Task: estimate the vdW-DF3-opt1 result for La4PdPtN4 (Cmmm) (remark: doubtful: it includes the strain energy of another functional's geometry).
Answer: energy of mixing from La2PtN2 and La2PdN2 in the I4/mmm structure -0.988 meV/atom